Computed values

Crystal & Space group & Functional & Calculated band gap [eV] \\
\hline
RbLiZnO2 & I-4m2 & TASK & 4.08 \\
BeC$_2$ & P4$_2$/mnm & HSE06 & 2.63 \\